formula  functional  remark  thermochemical reaction threshold ΔE(0 K) [eV]
gas-phase ion-pair formation e⁻ + Si(NEtMe)(OMe)3 → Si(NEtMe)(OMe)2⁺ + OCH3⁻ + e⁻  ωB97M-V//ωB97X-D3(BJ)  not checked against measurements  9.28
reaction RuO2Br2(g) + e⁻ → RuOBr2⁺(g) + O⁻(g) + e⁻  r2SCAN-D4//ωB97X-D3(BJ)  not checked against measurements  11.93
the gas-phase dissociative electron attachment e⁻ + TeHMe → TeMe + H⁻  r2SCAN-D4//ωB97X-D3(BJ)  not checked against measurements  1.96
the gas-phase dissociative ionization e⁻ + WF5(NH2) → WF5⁺ + NH2 + 2 e⁻  PBE0-D3(BJ)//ωB97X-D3(BJ)  not checked against measurements  12.33
gas-phase dissociative ionization e⁻ + PH2Et → PHEt + H⁺ + 2 e⁻  B2GP-PLYP-D3(BJ)//ωB97X-D3(BJ)  not checked against measurements  16.93
the gas-phase dissociative ionization e⁻ + Si(OtBu)2 → Si(OtBu) + OtBu⁺ (rearranged) + 2 e⁻  ωB97M-V//ωB97X-D3(BJ)  not checked against measurements  10.68
EI fragmentation pathway LaH + e⁻ → La⁺ + H + 2e⁻ (gas phase)  B2GP-PLYP-D3(BJ)//ωB97X-D3(BJ)  not checked against measurements; an atom's spin-orbit lowering may be too small  8.18
dissociative attachment process e + LaCl2Br → Cl + LaClBr⁻ in the gas phase  CCSD(T)//ωB97X-D3(BJ)  not checked against measurements  3.79
the gas-phase ion-pair formation e⁻ + BF3(OMe2) → BF3⁻ + Me2O⁺ + e⁻  CCSD(T)//ωB97X-D3(BJ)  not checked against measurements  11.17
dissociation of an isolated VOF2 molecule into VF2 and O⁻ upon capture of a free electron  CCSD(T)//ωB97X-D3(BJ)  not checked against measurements; some of this molecule's thresholds have a large triples correction  4.72
GeHCl2⁺ formation from gas-phase GeH2Cl2 (e⁻ + GeH2Cl2 → GeHCl2⁺ + H + 2e⁻)  ωB97M-V//ωB97X-D3(BJ)  not checked against measurements  11.54
dissociative attachment process e + PtCl2(CO)2 → Cl + PtCl(CO)2⁻ in the gas phase  ωB97M-V//ωB97X-D3(BJ)  not checked against measurements  0.34
gas-phase dissociative electron attachment e⁻ + Rh(MeCp)(C2H4) → Rh(C2H4) + MeCp⁻  r2SCAN-D4//ωB97X-D3(BJ)  not checked against measurements  1.77
TaI3⁺ formation from gas-phase TaI4 (e⁻ + TaI4 → TaI3⁺ + I + 2e⁻)  CCSD(T)//ωB97X-D3(BJ)  not checked against measurements; includes a large, rough spin-orbit shift  9.96
gas-phase dissociative electron attachment e⁻ + Hf(NMe2)2(OH) → Hf(NMe2)2⁻ + OH  ωB97M-V//ωB97X-D3(BJ)  not checked against measurements  5.45
CO⁺ + IrCl(CO) + 2e⁻ fragmentation channel of gas-phase IrCl(CO)2 under electron impact  r2SCAN-D4//ωB97X-D3(BJ)  not checked against measurements; includes a large, rough spin-orbit shift  16.75